First-principles data

atomic I on F-precovered Rh(111) (11.9 F/nm²), periodic surface cell of 1.01 square nanometres | r2SCAN+rVV10//rev-vdW-DF2 (remark: the same calculation in rev-vdW-DF2 missed its lab check on clean surfaces; the slab's lower magnetic state isn't used) | adsorption energy (negative if bound): -2.38 eV | change in adsorption energy from the clean surface (positive if weaker): 1.23 eV
IrCl(CO)3 on C2H5-precovered Ir(111) (3.9 C2H5/nm²), periodic surface cell of 1.03 square nanometres | rev-vdW-DF2 (remark: this method missed its lab check on clean surfaces; the layer rearranges into a higher form than its reference, and a lower one may exist; an adsorbed state may be short-lived; it may split as it lands) | adsorption energy (negative if bound): -2.62 eV | change in adsorption energy from the clean surface (positive if weaker): 0.71 eV
Ru(Me-amd)2(CO)2 adsorbed on Ru(10-15) precovered with 10.6 B per nm², 1.69 nm² cell, Me-amd: N,N'-dimethylacetamidinate | rev-vdW-DF2 (remark: this method missed its lab check on clean surfaces; the surface itself rearranges; a bond is so stretched that an adsorbate may be little more than its pieces; the search may have missed a lower arrangement of the layer) | adsorption energy (negative if bound): -3.37 eV
Ni(dmap)2 adsorbed on Al/Ni-terminated NiAl(110) precovered with 1.2 dmap per nm², 1.64 nm² cell, dmap: 1-dimethylamino-2-propoxide | r2SCAN+rVV10//rev-vdW-DF2 (remark: the same calculation in rev-vdW-DF2 missed its lab check on clean surfaces; the layer has a lower arrangement that the search missed; the search may have missed a lower arrangement of the layer) | adsorption energy (negative if bound): -1.95 eV | change in adsorption energy from the clean surface (positive if weaker): 0.54 eV